Relaxed structures from a DFT study of the Ga vacancy at the Ga core of the 30° Shockley partial in GaP (F-43m)

They can include metastable forms and reference structures, such as a clean host or a free molecule. Learned potentials proposed many of the starting structures, and made any amorphous part.

The defect in the dipole's cell (Ga287P288, charge -1), relaxed in r2SCAN:
575
Lattice="20.6184 -18.908 0.9328 19.5518 18.908 -0.8187 0 0 15.4207" pbc="T T T"
P 12.013 9.047 -0.34
Ga 27.626 9.82 -0.274
P 16.535 5.897 -0.17
Ga 25.45 6.667 -0.185
P 18.739 9.034 -0.156
P 25.413 9.027 -0.199
Ga 14.257 9.831 -0.223
Ga 20.968 9.815 -0.15
P 14.279 12.194 -0.204
P 21.079 2.741 -0.052
Ga 16.602 3.541 -0.102
Ga 23.301 3.524 -0.071
P 23.229 5.885 -0.134
Ga 18.768 6.675 -0.137
P 20.966 12.175 -0.123
Ga 16.519 12.978 -0.132
Ga 23.187 12.958 -0.148
P 16.578 15.338 -0.054
P 23.209 15.318 -0.08
Ga 18.819 16.134 -0.028
P 12.473 -0.442 0.142
P 18.978 -0.397 0.076
P 25.797 -0.373 0.099
Ga 14.629 0.397 0.058
Ga 21.2 0.382 0.068
Ga 19.109 -2.755 0.18
Ga 28.093 0.417 0.151
Ga 12.494 -2.809 0.277
Ga 25.859 -2.729 0.264
P 28.171 -6.667 0.398
Ga 10.316 -6.061 0.447
P 30.44 -3.426 0.423
Ga 30.403 -5.799 0.491
P 10.346 -3.745 0.453
P 8.07 -6.743 0.568
Ga 5.86 -2.792 0.683
Ga 32.731 -2.597 0.777
P 5.903 -0.413 0.818
Ga 3.752 0.423 0.92
P 32.684 -0.273 1.035
P 39.623 -0.407 1.052
Ga 37.407 0.386 1.102
P 4.055 2.771 1.147
Ga 6.324 3.542 1.215
P 6.382 5.904 1.318
Ga 33.076 3.602 1.402
P 33.204 5.957 1.458
Ga 8.637 6.664 1.501
P 9.212 -0.602 1.613
P 31 2.625 1.592
P 10.986 2.697 1.626
Ga 28.778 6.712 1.615
P 28.747 9.065 1.634
Ga 10.892 9.867 1.562
Ga 13.215 3.532 1.737
P 13.162 5.893 1.662
P 26.568 5.9 1.733
Ga 15.401 6.68 1.743
P 15.384 9.042 1.717
Ga 24.303 9.808 1.737
P 17.728 2.747 1.849
Ga 26.631 3.533 1.786
P 19.887 5.888 1.799
Ga 22.114 6.668 1.791
P 22.08 9.028 1.774
Ga 17.621 9.823 1.768
P 17.633 12.184 1.795
P 24.294 12.167 1.761
Ga 19.863 12.969 1.815
P 24.417 2.741 1.859
Ga 19.955 3.529 1.861
P 19.913 15.331 1.889
Ga 22.139 16.129 1.875
P 15.655 -0.399 2.038
P 22.348 -0.401 1.994
Ga 11.304 0.374 1.995
Ga 17.869 0.392 2.001
Ga 24.576 0.379 1.968
P 18.006 -16.147 2.101
Ga 20.223 -15.348 2.076
P 20.242 -3.541 2.115
Ga 15.78 -2.758 2.136
Ga 22.47 -2.758 2.122
P 29.281 -0.256 2.115
P 20.293 -12.985 2.156
Ga 15.858 -12.181 2.207
Ga 22.522 -12.197 2.17
P 15.87 -9.822 2.238
P 22.55 -9.834 2.202
Ga 18.088 -9.041 2.199
Ga 24.785 -9.047 2.248
P 18.07 -6.682 2.187
P 24.786 -6.685 2.227
Ga 20.294 -5.899 2.175
P 13.574 -3.561 2.222
P 27.009 -3.52 2.217
Ga 13.613 -5.922 2.26
Ga 27.023 -5.878 2.296
Ga 9.189 -2.891 2.305
Ga 29.228 -2.586 2.264
P 29.278 -9.865 2.396
Ga 11.419 -9.078 2.366
P 11.405 -6.726 2.395
P 31.525 -6.664 2.447
Ga 6.957 -5.964 2.508
Ga 33.772 -5.889 2.638
P 6.973 -3.61 2.557
Ga 7.21 0.39 2.626
P 33.816 -3.529 2.7
Ga 36.069 -2.755 2.805
P 2.725 -0.409 2.853
Ga 0.523 0.4 2.901
Ga 33.964 0.409 2.89
P 36.21 -0.389 2.984
P 7.498 2.709 3.13
P 34.227 2.771 3.272
Ga 29.913 3.603 3.391
Ga 32.09 6.708 3.399
Ga 9.778 3.446 3.478
P 9.773 5.835 3.461
P 29.871 5.956 3.532
P 12.013 9.044 3.515
Ga 12.013 6.666 3.565
Ga 14.255 9.836 3.63
Ga 27.636 9.828 3.574
P 14.27 12.204 3.646
P 14.353 2.742 3.708
P 27.727 2.756 3.716
P 16.53 5.889 3.686
P 23.233 5.888 3.717
Ga 18.765 6.671 3.718
Ga 25.453 6.676 3.66
P 18.741 9.033 3.698
P 25.418 9.037 3.655
Ga 20.971 9.816 3.705
P 20.979 12.18 3.73
Ga 16.512 12.98 3.719
Ga 23.204 12.967 3.705
Ga 27.837 0.372 3.787
P 21.08 2.743 3.799
Ga 16.592 3.529 3.756
Ga 23.298 3.526 3.774
P 16.564 15.342 3.793
P 23.255 15.333 3.771
Ga 18.802 16.134 3.824
P 19.012 -0.402 3.921
P 25.632 -0.406 3.947
Ga 14.478 0.392 3.936
Ga 21.223 0.385 3.906
P 21.328 -16.14 3.997
Ga 16.883 -15.353 4.037
Ga 23.564 -15.343 4.014
Ga 19.119 -2.76 4.032
P 12.233 -0.418 4.04
P 16.955 -12.985 4.118
P 23.636 -12.982 4.101
Ga 19.175 -12.198 4.09
P 19.197 -9.834 4.123
Ga 21.424 -9.049 4.125
P 21.412 -6.689 4.111
Ga 16.953 -5.908 4.116
Ga 23.645 -5.907 4.138
P 16.904 -3.548 4.06
P 23.596 -3.549 4.074
Ga 12.441 -2.772 4.136
Ga 25.832 -2.757 4.098
Ga 25.878 -12.201 4.168
P 25.912 -9.836 4.189
Ga 14.754 -9.057 4.176
P 14.737 -6.699 4.172
P 12.543 -9.852 4.261
Ga 28.156 -9.047 4.297
P 28.166 -6.673 4.251
Ga 10.261 -5.904 4.311
Ga 30.407 -5.842 4.344
P 10.222 -3.511 4.323
P 30.418 -3.466 4.254
P 8.062 -6.723 4.423
Ga 5.934 -2.792 4.531
Ga 32.683 -2.749 4.63
P 6.184 -0.424 4.627
Ga 3.934 0.395 4.741
P 32.937 -0.386 4.922
P 39.539 -0.403 4.901
Ga 37.321 0.401 4.934
P 4.087 2.758 4.992
Ga 6.344 3.531 5.055
Ga 33.191 3.594 5.235
P 6.392 5.897 5.161
Ga 30.915 0.62 5.284
P 33.195 5.947 5.317
P 30.956 2.908 5.411
Ga 8.641 6.662 5.35
Ga 10.894 9.859 5.419
P 10.945 2.673 5.506
P 13.151 5.876 5.522
Ga 28.764 6.713 5.468
P 28.744 9.065 5.487
Ga 13.196 3.508 5.603
Ga 26.61 3.541 5.621
P 26.557 5.903 5.588
Ga 15.395 6.67 5.597
Ga 22.115 6.665 5.644
P 15.381 9.035 5.567
P 22.08 9.025 5.629
Ga 17.619 9.819 5.62
Ga 24.301 9.803 5.592
P 17.634 12.182 5.641
P 24.289 12.161 5.622
P 17.733 2.746 5.701
P 24.401 2.744 5.714
Ga 19.959 3.527 5.715
P 19.889 5.886 5.653
Ga 19.866 12.969 5.663
P 19.919 15.332 5.729
Ga 22.145 16.134 5.713
P 15.676 -0.405 5.836
P 28.941 -0.401 5.833
Ga 17.883 0.39 5.822
Ga 24.51 0.385 5.842
Ga 20.21 -15.347 5.93
P 22.305 -0.408 5.864
P 17.983 -16.142 5.952
P 20.284 -12.984 6.011
Ga 22.515 -12.194 6.026
P 18.063 -6.688 6.047
Ga 20.288 -5.906 6.033
P 13.576 -3.567 6.043
P 20.232 -3.547 5.976
Ga 15.782 -2.764 5.975
Ga 22.458 -2.765 5.98
Ga 11.179 0.365 6.045
Ga 15.859 -12.189 6.061
P 15.863 -9.829 6.098
P 22.545 -9.833 6.057
Ga 24.783 -9.051 6.105
Ga 18.084 -9.048 6.056
P 24.78 -6.688 6.083
Ga 13.616 -5.928 6.1
P 26.987 -3.533 6.072
Ga 29.239 -2.741 6.132
P 29.279 -9.868 6.249
Ga 11.418 -9.084 6.186
P 11.406 -6.733 6.186
Ga 27.02 -5.897 6.154
P 31.527 -6.672 6.309
Ga 6.952 -5.976 6.374
Ga 9.158 -2.889 6.373
Ga 33.774 -5.899 6.502
P 6.95 -3.627 6.45
P 33.81 -3.53 6.581
P 2.748 -0.401 6.634
Ga 36.073 -2.766 6.663
Ga 0.536 0.402 6.694
Ga 7.084 0.408 6.678
P 36.217 -0.398 6.865
Ga 34.001 0.43 6.96
P 7.461 2.737 7.007
P 9.158 -0.596 7.059
P 34.22 2.787 7.166
Ga 9.756 3.465 7.347
P 9.766 5.847 7.319
Ga 32.089 6.72 7.268
Ga 29.868 3.606 7.405
P 29.867 5.958 7.386
Ga 12.01 6.667 7.421
P 12.015 9.043 7.372
Ga 27.625 9.818 7.428
P 16.536 5.895 7.54
Ga 25.446 6.668 7.524
P 25.412 9.027 7.512
Ga 14.259 9.829 7.483
P 14.281 12.195 7.498
P 14.377 2.742 7.562
P 27.694 2.77 7.568
Ga 16.604 3.539 7.609
Ga 23.294 3.525 7.639
P 23.227 5.884 7.576
Ga 18.77 6.673 7.573
P 18.74 9.033 7.552
Ga 20.969 9.813 7.56
P 20.967 12.174 7.585
Ga 16.524 12.974 7.571
Ga 23.188 12.957 7.561
P 16.583 15.335 7.642
P 23.21 15.318 7.627
Ga 27.824 0.42 7.733
P 21.075 2.74 7.66
Ga 18.824 16.134 7.673
P 21.333 -16.141 7.838
P 18.971 -0.401 7.787
P 25.631 -0.405 7.779
Ga 14.633 0.396 7.77
Ga 21.189 0.381 7.778
Ga 16.893 -15.35 7.901
Ga 23.572 -15.346 7.855
P 23.639 -12.985 7.947
Ga 19.175 -12.199 7.948
P 16.886 -3.544 7.918
P 23.593 -3.549 7.928
Ga 19.105 -2.759 7.891
P 12.475 -0.442 7.854
P 16.953 -12.985 7.978
Ga 25.884 -12.212 8.016
P 19.197 -9.836 7.979
P 25.913 -9.843 8.043
Ga 14.745 -9.052 8.034
Ga 21.424 -9.051 7.982
P 14.722 -6.692 8.03
P 21.412 -6.69 7.967
Ga 16.941 -5.905 7.973
Ga 23.644 -5.908 7.995
Ga 12.494 -2.81 7.988
Ga 25.826 -2.759 7.966
P 12.524 -9.828 8.116
P 28.165 -6.678 8.11
P 30.424 -3.467 8.134
Ga 28.157 -9.054 8.152
Ga 10.316 -6.063 8.158
Ga 30.408 -5.851 8.207
P 10.346 -3.746 8.164
P 8.07 -6.744 8.276
Ga 5.861 -2.792 8.391
Ga 32.695 -2.701 8.519
P 5.903 -0.413 8.523
Ga 3.753 0.423 8.621
P 39.618 -0.404 8.738
Ga 37.405 0.397 8.781
P 32.845 -0.349 8.88
P 4.056 2.771 8.855
Ga 6.325 3.541 8.924
P 6.382 5.903 9.028
Ga 33.157 3.6 9.138
P 33.197 5.951 9.178
Ga 8.637 6.662 9.213
P 9.212 -0.602 9.323
P 10.986 2.697 9.337
P 30.947 2.883 9.323
Ga 28.76 6.726 9.331
P 28.743 9.073 9.341
Ga 10.894 9.857 9.276
Ga 13.216 3.531 9.448
P 13.162 5.892 9.374
P 26.56 5.899 9.448
P 15.385 9.04 9.424
Ga 24.303 9.807 9.45
Ga 26.619 3.536 9.524
P 19.889 5.887 9.511
Ga 15.403 6.679 9.451
Ga 22.115 6.666 9.505
P 22.081 9.027 9.486
Ga 17.622 9.822 9.476
P 17.634 12.183 9.501
P 24.293 12.167 9.472
Ga 19.865 12.969 9.522
P 17.731 2.746 9.562
P 24.409 2.743 9.576
Ga 19.958 3.527 9.578
P 19.915 15.331 9.594
Ga 22.14 16.129 9.582
P 22.324 -0.407 9.715
P 28.881 -0.395 9.666
Ga 11.304 0.373 9.706
Ga 17.874 0.391 9.719
Ga 24.534 0.384 9.705
P 18.001 -16.144 9.806
Ga 20.224 -15.348 9.781
P 20.235 -3.545 9.827
Ga 15.781 -2.759 9.848
Ga 22.462 -2.764 9.839
P 15.658 -0.399 9.752
P 20.29 -12.986 9.865
Ga 15.86 -12.186 9.922
Ga 22.521 -12.2 9.88
P 15.865 -9.828 9.95
P 22.546 -9.837 9.912
Ga 18.085 -9.047 9.91
P 18.066 -6.687 9.898
P 24.776 -6.693 9.938
Ga 20.29 -5.904 9.887
P 13.574 -3.562 9.933
P 26.973 -3.541 9.932
Ga 24.782 -9.055 9.959
Ga 13.612 -5.923 9.972
Ga 27.014 -5.901 10.013
Ga 9.188 -2.891 10.015
Ga 29.206 -2.717 9.987
Ga 30.942 0.627 9.982
P 29.278 -9.867 10.108
Ga 11.42 -9.08 10.078
P 11.404 -6.728 10.106
P 31.533 -6.673 10.166
Ga 6.957 -5.965 10.217
P 6.972 -3.61 10.266
Ga 7.207 0.39 10.335
Ga 33.785 -5.91 10.353
P 33.838 -3.549 10.424
Ga 36.101 -2.777 10.515
P 2.728 -0.409 10.552
Ga 0.528 0.403 10.597
P 36.336 -0.418 10.7
Ga 34.141 0.364 10.783
P 7.497 2.709 10.841
P 34.247 2.753 11.015
Ga 32.1 6.714 11.135
Ga 9.777 3.445 11.188
P 9.773 5.834 11.172
P 12.014 9.042 11.23
Ga 29.9 3.688 11.285
P 29.861 6.014 11.254
Ga 12.012 6.665 11.277
Ga 14.258 9.828 11.34
Ga 27.634 9.831 11.289
P 14.353 2.742 11.419
P 27.738 2.754 11.44
P 16.53 5.89 11.397
P 23.236 5.886 11.433
Ga 18.765 6.673 11.43
Ga 25.455 6.673 11.386
P 18.74 9.034 11.409
P 25.419 9.035 11.368
Ga 20.97 9.818 11.416
P 14.277 12.191 11.359
P 20.977 12.182 11.441
Ga 16.518 12.971 11.432
Ga 23.202 12.969 11.416
P 21.087 2.742 11.517
Ga 16.593 3.53 11.468
Ga 23.306 3.524 11.504
P 16.577 15.33 11.51
P 23.252 15.335 11.482
Ga 18.811 16.13 11.535
P 19.02 -0.4 11.642
Ga 14.479 0.392 11.648
Ga 21.235 0.386 11.643
Ga 27.829 0.373 11.635
P 21.328 -16.138 11.703
Ga 23.565 -15.342 11.722
Ga 19.121 -2.758 11.748
P 25.627 -0.405 11.664
Ga 16.899 -15.352 11.757
P 16.959 -12.985 11.833
P 23.638 -12.981 11.81
Ga 19.179 -12.197 11.802
P 19.198 -9.833 11.834
Ga 21.425 -9.049 11.837
P 21.412 -6.688 11.823
Ga 16.955 -5.906 11.828
P 16.905 -3.547 11.772
P 23.595 -3.548 11.787
Ga 12.441 -2.772 11.847
Ga 25.829 -2.757 11.835
P 12.233 -0.417 11.75
Ga 25.88 -12.199 11.878
P 25.914 -9.833 11.9
Ga 14.758 -9.053 11.891
P 14.739 -6.696 11.883
Ga 23.645 -5.907 11.852
P 12.547 -9.847 11.974
Ga 28.159 -9.043 12.009
P 28.173 -6.667 11.964
Ga 10.26 -5.903 12.021
P 10.221 -3.51 12.033
P 30.442 -3.444 11.973
P 8.061 -6.72 12.133
Ga 30.415 -5.828 12.057
Ga 5.931 -2.792 12.242
P 6.179 -0.423 12.338
Ga 32.741 -2.728 12.363
Ga 3.928 0.396 12.451
Ga 31.04 0.621 12.478
P 39.59 -0.409 12.612
P 33.104 -0.416 12.737
Ga 37.394 0.4 12.671
P 4.084 2.759 12.702
Ga 6.342 3.531 12.765
P 6.392 5.898 12.872
Ga 33.196 3.588 12.991
P 33.211 5.947 13.039
Ga 8.641 6.664 13.061
Ga 10.891 9.871 13.13
P 10.944 2.673 13.217
P 30.996 2.874 13.162
P 13.15 5.876 13.233
Ga 28.764 6.729 13.213
P 28.744 9.077 13.203
Ga 13.195 3.508 13.313
P 26.566 5.895 13.306
Ga 15.394 6.671 13.308
P 15.381 9.035 13.281
P 22.079 9.027 13.34
Ga 17.619 9.82 13.333
Ga 24.301 9.805 13.305
P 24.288 12.162 13.333
P 17.734 2.748 13.412
P 24.425 2.742 13.437
Ga 19.959 3.529 13.429
Ga 26.643 3.526 13.377
P 19.889 5.888 13.364
Ga 22.116 6.667 13.357
P 17.634 12.181 13.359
Ga 19.865 12.97 13.376
P 19.917 15.332 13.446
Ga 22.143 16.135 13.427
P 15.676 -0.403 13.547
P 29.11 -0.326 13.532
Ga 17.884 0.392 13.537
Ga 20.217 -15.343 13.642
P 22.351 -0.399 13.594
Ga 24.579 0.383 13.61
P 17.997 -16.139 13.67
P 20.291 -12.98 13.722
Ga 22.519 -12.189 13.737
Ga 20.294 -5.9 13.746
P 20.241 -3.54 13.689
Ga 15.783 -2.762 13.686
Ga 22.469 -2.757 13.7
Ga 15.865 -12.183 13.78
P 15.87 -9.823 13.81
P 22.551 -9.827 13.767
Ga 18.089 -9.042 13.769
Ga 24.788 -9.042 13.816
P 18.069 -6.682 13.759
P 24.789 -6.678 13.793
Ga 13.617 -5.925 13.811
P 13.577 -3.565 13.754
P 27.012 -3.511 13.785
Ga 29.262 -2.669 13.846
Ga 11.176 0.365 13.755
Ga 11.419 -9.078 13.899
P 11.407 -6.728 13.896
Ga 27.03 -5.875 13.867
P 29.28 -9.865 13.96
P 31.527 -6.66 14.024
Ga 6.951 -5.975 14.086
Ga 9.156 -2.888 14.083
Ga 33.78 -5.903 14.214
P 6.949 -3.626 14.161
P 33.83 -3.554 14.3
Ga 36.085 -2.766 14.377
P 2.753 -0.401 14.353
Ga 0.543 0.402 14.423
Ga 7.079 0.408 14.39
P 36.31 -0.409 14.581
P 7.459 2.737 14.718
P 9.154 -0.595 14.769
Ga 34.095 0.367 14.756
P 34.246 2.764 14.897
P 9.765 5.848 15.029
Ga 32.09 6.733 14.983
Ga 9.754 3.466 15.057
P 29.886 5.945 15.097
Ga 12.009 6.67 15.131
Ga 29.969 3.577 15.2
P 14.375 2.742 15.271
P 27.762 2.765 15.297
P 21.334 -16.14 15.553
Ga 16.887 -15.348 15.621
Ga 23.572 -15.345 15.567
P 16.889 -3.54 15.628
P 23.619 -3.532 15.639
P 16.965 -12.981 15.691
P 23.641 -12.983 15.658
Ga 19.181 -12.193 15.66
Ga 25.885 -12.208 15.727
P 19.205 -9.829 15.69
Ga 14.749 -9.045 15.745
Ga 21.431 -9.042 15.693
P 14.726 -6.686 15.74
P 21.423 -6.681 15.678
Ga 16.945 -5.9 15.684
Ga 23.657 -5.893 15.706
P 12.529 -9.817 15.825
P 25.916 -9.839 15.753
Ga 28.158 -9.042 15.862
